Computed values

According to r²SCAN+U+rVV10, Fe9Ti7O24 (P1) (remark: the magnetic order is undecided) has a largest local moment of 3.92 Bohr magnetons, a μ_0M_s of 0.78 T and an E(lowest non-FM order) − E(FM) of -33 meV per magnetic atom.